Simulation summary

crystal, symmetry, method, formation energy from the elements [eV/atom]
POF3, P-3m1, r²SCAN+rVV10, -2.67
rubidium germanium trichloride, "R3m, #160", r2SCAN, -1.48